First-principles data

formula & case & functional & remark & ³¹P A-tensor principal component of least magnitude [MHz] & ³¹P principal hyperfine coupling constant (intermediate in magnitude) [MHz] & ³¹P HFC Azz (principal value of largest magnitude) [MHz] \\
\hline
gallium phosphide (GaP) & Mn-for-Ga substitution (MnGa), charge 0, spin 2, about C3v symmetry, nucleus: P with 3 Ga at 2.35 to 2.37 Å and 1 Mn at 2.42 Å, 2.42 Å from the atom with the most spin & HSE & rough, as it's sensitive to the k-mesh; the isotropic part lacks core polarization & -2.94 & -2.94 & -60.4 \\